Calculated properties

HSE predicts that B on Si's site next to Sn on Si's site in alpha-quartz SiO2 (space group P3221) (charge 0, spin 1/2, about C1 symmetry, nucleus: O with 1 B at 1.50 Å and 1 Sn at 1.97 Å, with the most spin) (remark: the sign means little, as η is near 1) has a ¹⁷O nuclear quadrupole coupling e²Qq/h of 7.16 MHz and an EFG asymmetry parameter η of 0.97.